First-principles data

Q: What does HSE06 give for the (110) surface of YAg2Al [Fm-3m] (7.1 Å film) (remark: doubtful: it includes the strain energy of another functional's geometry)?
A: The surface energy σ is 1.11 J m⁻².

Task: estimate the PBEsol result for a (10-10)-oriented surface of intermetallic Sc$_4$Rh$_2$CuZn [#166] (5.3 Å film).
Answer: surface energy σ 1.64 J m⁻²

Q: What does PBEsol give for a (110)-oriented surface of intermetallic NbRhAl$_2$ [#123] (4.1 Å film)?
A: The surface energy σ is 1.96 J m⁻².

Q: What does r²SCAN give for a (010)-oriented surface of Sn$_5$GeSe$_6$ [#12] (6.2 Å film)?
A: The surface energy σ is 0.47 J m⁻².

Q: What does HSE06 give for a (10-10)-oriented surface of Hf$_4$In$_2$BN [#164] (8.6 Å film) (remark: doubtful: it includes the strain energy of another functional's geometry)?
A: The surface energy σ is 2.33 J m⁻².

Task: estimate the r²SCAN+D3(BJ)-ATM result for a (11-20)-oriented surface of BeZn$_3$S$_2$Se$_2$ [#160] (5.7 Å film).
Answer: surface energy σ 0.63 J m⁻²

Q: What does PBEsol give for the (110) surface of VNi2Al [P4/mmm] (7.5 Å film)?
A: The surface energy σ is 2.24 J m⁻².

Q: What does PBEsol give for the (311) surface of L12 Fe3Pt [Pm-3m] (4.4 Å film)?
A: The surface energy σ is 2.48 J m⁻².